Calculated properties

When an N dangling bond (backed by three Si) near the interface of Si3N4 on Si(111) (5.2 Å into the amorphous Si3N4 from interface 1, total charge 0, reaction: N• + H2 → N-H + H) is calculated with r2SCAN+rVV10 (remark: one path at one site in one model; not checked against measurements), the energy of the transition state relative to the neutral passivated site alone and a free H atom is 0.14 eV and the energy of the final state relative to the neutral passivated site alone and a free H atom is -0.06 eV.